Within GFN1-xTB (tight binding), ZrTi5N6 (No. 12) (+1% uniaxial strain along [100]) is found to have a volume of 9.3 Å³/atom.
ordered Ge0.5Si0.5C (No. 160) (-1% biaxial strain in the (11-20) plane) was studied in PET-OMAD-S (machine-learned potential), where its energy relative to the unstrained cell equals 3.407 meV/atom and its mean in-plane stress, positive in tension equals -4.964 GPa.
A nanosheet of ordered Hf0.8Zr0.2Se2 (+1.2% biaxial strain in its plane) was studied in PBEsol, where its calculated smallest direct gap equals 0.551 eV.
Au4NCl (I-4m2) was studied in r2SCAN, where its volume equals 18.6 Å³/atom.
Within PBE+D4, NaCu7O4 (No. 12) is found to have an electron effective mass of 1.54 m_e.
Within PBE, β-brass (CuZn) is found to have a density of states within about 0.2 eV of the Fermi level of 0.241 states/eV per atom and a mean Fermi velocity of 13.71 10⁵ m/s.
Within PBEsol+D3, cubic CsTlCl3 (No. 225) (+3% uniaxial strain along [111]) is found to have an electron effective mass of 0.18 m_e.
AlVO3 (No. 161) was studied in PBE, where its density of states within about 0.2 eV of the Fermi level equals 0.616 states/eV per atom, its spin polarisation near the Fermi level equals 100 % and its largest spin moment on one atom equals 2.106 μB.